DFT results

DFT-r2SCAN run on Rh6PdPt (space group C2/m, monoclinic) finished: EFG Vzz (Pd) = 0.24 ×10²¹ V/m², Pd quadrupolar asymmetry parameter ηQ = 0.69, size of the Pd NMR quadrupolar coupling CQ = 3.79 MHz, highest Pd NQR frequency = 1.06 MHz